Simulation summary

[HSE06 + spin-orbit coupling] Ge/ZnTe0.3125S0.6875 interface, pseudomorphic on Ge(110): band offset VBM(Ge) − VBM(ZnS0.6875Te0.3125) = 1.170 eV, theoretical Eg(Ge) = 0.716 eV, theoretical Eg(ZnS0.6875Te0.3125) = 1.955 eV
[a dielectric-dependent hybrid + spin-orbit coupling] SrZrO3/CaZrO3 interface, pseudomorphic on LaInO3(001): band offset VBM(SrZrO3) − VBM(CaZrO3) = -0.106 eV, theoretical Eg(SrZrO3) = 5.917 eV, theoretical Eg(CaZrO3) = 5.945 eV
[HSE06 + spin-orbit coupling] Al0.125Ga0.875P0.6875Sb0.3125/Ge interface, pseudomorphic on Ge(110): band offset VBM(Al0.125Ga0.875P0.6875Sb0.3125) − VBM(Ge) = -0.490 eV, theoretical Eg(Al0.125Ga0.875P0.6875Sb0.3125) = 1.489 eV, theoretical Eg(Ge) = 0.716 eV
[HSE06 + spin-orbit coupling] AlN/Ga0.25Al0.75N interface, pseudomorphic on AlN(0001) (remark: this method failed a lab check: barrier for holes): band offset VBM(AlN) − VBM(Al0.75Ga0.25N) = -0.127 eV
[HSE06 + spin-orbit coupling] Ga0.5Al0.5N/Ga0.6875Al0.3125N interface, pseudomorphic on GaN(10−10) (remark: this method failed a lab check: barrier for holes): band offset VBM(Al0.5Ga0.5N) − VBM(Al0.3125Ga0.6875N) = -0.092 eV
[HSE06 + spin-orbit coupling] Ga0.5625Al0.4375N/Ga0.25Al0.75N interface, pseudomorphic on GaN(0001) (remark: this method failed a lab check: barrier for holes): band offset VBM(Al0.4375Ga0.5625N) − VBM(Al0.75Ga0.25N) = 0.141 eV
[a dielectric-dependent hybrid + spin-orbit coupling] β-Al0.75In0.25GaO3/β-Al0.25Ga1.75O3 on β-Ga2O3(001) (remark: this method failed a lab check: barrier for holes): band offset VBM(β-Al0.75In0.25GaO3) − VBM(β-Al0.25Ga1.75O3) = -0.010 eV
[a dielectric-dependent hybrid + spin-orbit coupling] La0.5Y0.5Al0.5Sc0.5O3/SrGeO3 interface, pseudomorphic on SrTiO3(001): band offset VBM(La0.5Y0.5Al0.5Sc0.5O3) − VBM(SrGeO3) = -0.098 eV, theoretical Eg(La0.5Y0.5Al0.5Sc0.5O3) = 6.673 eV, theoretical Eg(SrGeO3) = 2.206 eV
[a dielectric-dependent hybrid + spin-orbit coupling] KNbO3/KTaO3 interface, pseudomorphic on KTaO3(001): band offset VBM(KNbO3) − VBM(KTaO3) = 0.210 eV, theoretical Eg(KNbO3) = 2.902 eV, theoretical Eg(KTaO3) = 3.775 eV
[a dielectric-dependent hybrid + spin-orbit coupling] YScO3/CaGe0.25Ti0.75O3 interface, pseudomorphic on SrTiO3(001): band offset VBM(YScO3) − VBM(CaTi0.75Ge0.25O3) = 0.084 eV, theoretical Eg(YScO3) = 6.835 eV, theoretical Eg(CaTi0.75Ge0.25O3) = 4.046 eV
[a dielectric-dependent hybrid + spin-orbit coupling] LaScO3/SrSnO3 interface, pseudomorphic on SrSnO3(001): band offset VBM(LaScO3) − VBM(SrSnO3) = 0.649 eV, theoretical Eg(LaScO3) = 6.173 eV, theoretical Eg(SrSnO3) = 4.281 eV
[a dielectric-dependent hybrid + spin-orbit coupling] BiScO3/KNbO3 interface, pseudomorphic on SrZr0.25Sn0.75O3(001): band offset VBM(BiScO3) − VBM(KNbO3) = 0.348 eV, theoretical Eg(BiScO3) = 3.458 eV, theoretical Eg(KNbO3) = 2.772 eV
[a dielectric-dependent hybrid + spin-orbit coupling] BaSn0.75Zr0.25O3/BiScO3 interface, pseudomorphic on PrScO3(001): band offset VBM(BaZr0.25Sn0.75O3) − VBM(BiScO3) = -1.366 eV, theoretical Eg(BaZr0.25Sn0.75O3) = 5.070 eV, theoretical Eg(BiScO3) = 3.480 eV
[HSE06 + spin-orbit coupling] In0.25Al0.75P0.4375Sb0.5625/Zn0.3125Cd0.6875S0.4375Se0.5625 interface, pseudomorphic on In0.625Ga0.375As(110): band offset VBM(In0.25Al0.75P0.4375Sb0.5625) − VBM(Zn0.3125Cd0.6875S0.4375Se0.5625) = 1.211 eV, theoretical Eg(In0.25Al0.75P0.4375Sb0.5625) = 1.410 eV, theoretical Eg(Zn0.3125Cd0.6875S0.4375Se0.5625) = 1.758 eV
[HSE06 + spin-orbit coupling] Ga0.25Al0.75N/Al0.875In0.125N interface, pseudomorphic on AlN(10−10) (remark: this method failed a lab check: barrier for holes): band offset VBM(Al0.75Ga0.25N) − VBM(In0.125Al0.875N) = 0.006 eV
[a dielectric-dependent hybrid + spin-orbit coupling] β-Al0.25In0.25Ga1.5O3/β-Al1.5In0.25Ga0.25O3 on β-Ga2O3(010) (remark: this method failed a lab check: barrier for holes): band offset VBM(β-Al0.25In0.25Ga1.5O3) − VBM(β-Al1.5In0.25Ga0.25O3) = 0.201 eV
[HSE06 + spin-orbit coupling] Ge/Zn0.1875Mg0.8125S on Ge(110): band offset VBM(Ge) − VBM(Zn0.1875Mg0.8125S) = 2.993 eV, theoretical Eg(Ge) = 0.716 eV, theoretical Eg(Zn0.1875Mg0.8125S) = 4.110 eV
[a dielectric-dependent hybrid + spin-orbit coupling] Ba0.5Sr0.5TiO3/YGaO3 on SrTiO3(001): band offset VBM(Ba0.5Sr0.5TiO3) − VBM(YGaO3) = 0.467 eV, theoretical Eg(Ba0.5Sr0.5TiO3) = 3.300 eV, theoretical Eg(YGaO3) = 5.972 eV
[HSE06 + spin-orbit coupling] Ge/MgSe0.3125S0.6875 interface, pseudomorphic on Ge(110): band offset VBM(Ge) − VBM(MgS0.6875Se0.3125) = 2.837 eV, theoretical Eg(Ge) = 0.716 eV, theoretical Eg(MgS0.6875Se0.3125) = 3.992 eV
[HSE06 + spin-orbit coupling] Ge/Al0.6875Ga0.3125As0.6875P0.3125 interface, pseudomorphic on Ge(110): band offset VBM(Ge) − VBM(Al0.6875Ga0.3125As0.6875P0.3125) = 1.158 eV, theoretical Eg(Ge) = 0.716 eV, theoretical Eg(Al0.6875Ga0.3125As0.6875P0.3125) = 1.962 eV
[a dielectric-dependent hybrid + spin-orbit coupling] β-Ga0.75Al1.25O3/β-Al1.5In0.25Ga0.25O3 interface, pseudomorphic on β-Al1.5In0.25Ga0.25O3(−201) (remark: this method failed a lab check: barrier for holes): band offset VBM(β-Ga0.75Al1.25O3) − VBM(β-Al1.5In0.25Ga0.25O3) = -0.156 eV
[a dielectric-dependent hybrid + spin-orbit coupling] La0.5Y0.5AlO3/LaAl0.75Sc0.25O3 on LaAl0.75Sc0.25O3(001): band offset VBM(La0.5Y0.5AlO3) − VBM(LaAl0.75Sc0.25O3) = -0.139 eV, theoretical Eg(La0.5Y0.5AlO3) = 6.538 eV, theoretical Eg(LaAl0.75Sc0.25O3) = 5.934 eV
[a dielectric-dependent hybrid + spin-orbit coupling] BaTiO3/LaScO3 interface, pseudomorphic on BaTiO3(001): band offset VBM(BaTiO3) − VBM(LaScO3) = 0.210 eV, theoretical Eg(BaTiO3) = 3.187 eV, theoretical Eg(LaScO3) = 6.198 eV
[a dielectric-dependent hybrid + spin-orbit coupling] Bi0.5Y0.5ScO3/KNbO3 interface, pseudomorphic on SrTiO3(001): band offset VBM(Y0.5Bi0.5ScO3) − VBM(KNbO3) = 1.066 eV, theoretical Eg(Y0.5Bi0.5ScO3) = 4.160 eV, theoretical Eg(KNbO3) = 2.983 eV